Crystal & System & Method & Remark & Result \\
\hline
adsorbate-free Si(001)-(2x1) & band of the antisymmetric Ge-H stretch of GeH2 bonded to Ge and Si (one mode per cell) at the reacting site after the step Ge2H6(g) → Ge2H5* + H* (at neighbouring atoms of two dimers in one row (bare Si and bare Si)), 2.4 nm² cell & GGA-PBEsol & not checked against measurements; the product may have lower forms; rough, from few k-points & in-plane IR intensity per cell (x + y) 74 km/mol \\
gas-phase EI fragmentation pathway SiHFI + e⁻ → SiHI + F⁺ + 2e⁻ & - & CCSD(T)//ωB97X-D3(BJ) & not checked against measurements & E$_{th}$ (thermochemical, 0 K) 22.34 eV \\
Mg,O-codoped wurtzite Al$_{0.75}$Sc$_{0.25}$N with 2.08% of the cation sites occupied by Mg and 2.08% of the anion sites by O & stress-free, one quasi-random Al35Sc12MgN47O cell, single domain & GGA-PBEsol & not checked against measurements & stiffness matrix element C11 307 GPa; stiffness matrix element C12 144 GPa; stiffness matrix element C13 128 GPa; stiffness matrix element C33 218 GPa; stiffness matrix element C44 97 GPa \\
La-doped InGaZnO$_4$ (R3m, 25% of Zn sites substituted, 3.1×10²¹ cm⁻³) & crystal with Ga and Zn in separate layers, periodic array of neutral dopants, at the undoped r2SCAN lattice, no spin-orbit coupling & LAK on r2SCAN geometries & the same calculation in HSE06 missed its lab check & computed bandgap shift of the undoped host with the same number of added electrons and a uniform compensating background 0.034 eV; shift of the absorption edge to higher energy in the dopant-free host with the same number of extra electrons in jellium 2.003 eV; conductivity effective mass of the undoped host with an equal electron concentration in jellium 0.644 m_0; unscreened plasma energy ħω_p of the undoped host at the same electron density in jellium 2.56 eV \\
gaseous ZnMeEt & name: ethyl(methyl)zinc & binary-encounter-Bethe (BEB) theory on Hartree-Fock orbitals with an ωB97M-V threshold & not checked against measurements & electron collisional ionisation rate coefficient in a Maxwellian plasma with kT_e = 2 eV 3.2e-16 m³/s; electron collisional ionisation rate coefficient in a Maxwellian plasma with kT_e = 3 eV 2.5e-15 m³/s; electron collisional ionisation rate coefficient in a Maxwellian plasma with kT_e = 5 eV 1.6e-14 m³/s; electron collisional ionisation rate coefficient in a Maxwellian plasma with kT_e = 10 eV 8e-14 m³/s \\
amorphous In-Ga-Zn oxide (In:Ga:Zn = 3:2:1) & Ga atom (neighbours O at 1.81, 1.85, 1.90 and 1.90 Å; nearest metal In at 2.95 Å; 3.76 Å from the defect) at an O vacancy (charge +2; the missing O was bonded to 2 In and 2 Ga; nearest metals In at 2.2 Å, Ga at 2.2 Å, Ga at 2.3 Å, In at 2.4 Å and In at 3.0 Å) & r²SCAN & not checked against measurements; a learned potential made the glass; includes a lasting rearrangement of the glass; without the cell's charged background, about 0.2 eV higher per unit of positive charge; with the core hole its sign may differ & initial-state Ga 1s core-level shift (CLS) from the mean Ga binding energy in the defect-free film 0.79 eV; initial-state gallium 1s core-electron binding energy minus that of the same atom without the defect 0.49 eV \\
trigonally bonded (sp²) a-BN & reaction B-N + NH3 → B-NH2 + H-N of one molecule with one B-N bond, at one 1.47 Å bond picked as typical, with the attacked B bonded to 3 N, and the leaving N to 3 B at angles of 110° and 122° to the bond & r2SCAN+rVV10 & not checked against measurements; the glass is a bond-switching model; other bonds change too & encounter complex energy relative to the infinitely separated molecule and glass -0.86 eV \\
(3-aminopropyl)triethoxysilane adsorbed on bare Co(0001) & coverage 0.68 per nm², intact & r2SCAN+rVV10 & this method missed its lab check; at best metastable, as a reacted form is lower in r2SCAN+rVV10 & adsorption energy, defined as E(adsorbate/surface) − E(surface) − E(free adsorbate) -2.22 eV \\